Simulation summary

r2SCAN meta-GGA gives tetragonal CuAl2AsSe2 (space group No. 119) a frequency of the lowest Γ-point optical mode (negative values denote imaginary frequencies) of 55.57 1/cm and a phonon thermal conductivity κ_ph in the plane normal to c at room temperature of 10.55 W/m-K.

BEEF-vdW gives monoclinic lead cadmium tin selenide (PbCdSn2Se4) (space group No. 10) (+1.6% biaxial strain in the (001) plane) a frequency of the lowest Γ-point optical mode (negative values denote imaginary frequencies) of -41.25 1/cm.

DFT (PBEsol) predicts that orthorhombic Sr2GeO4 (space group No. 70) has a frequency of the lowest Γ-point optical mode (negative values denote imaginary frequencies) of 68.72 1/cm, an average lattice thermal conductivity at room temperature of 4.928 W/m-K and an isotopically pure lattice thermal conductivity κ_pure at room temperature, averaged over x, y and z of 4.948 W/m-K.

PET-OMAD-S (machine-learned potential) gives tetragonal Li-V-Pd compound LiVPd2 (space group No. 123) a frequency of the lowest Γ-point optical mode (negative values denote imaginary frequencies) of 112.5 1/cm.